DFT results

| formula | system | functional | remark | segregation energy from the CuAl$_{2}$ lattice interior, interstitial reference site (negative = stable segregation) [eV] |
|---|---|---|---|---|
| interstitial O at the Σ5 (310)[001] symmetric tilt grain boundary in θ-CuAl2 | most stable interstitial site, one solute atom per 0.91 nm² | DFT-r2SCAN | not checked against measurements | -0.18 |
| interstitial C at the metastable form of the coincidence interface of Al-terminated θ-CuAl2(001) with Ta-terminated WC-type TaN(0001) | most stable interstitial site, one solute atom per 1.08 nm², matched at 3:15 surface cells, rotated by 15°, TaN strained by 0.1% and -3.7% | DFT-r2SCAN | not checked against measurements; an idealized interface, with no sites tried inside the TaN; the clean interface may be only metastable | -0.48 |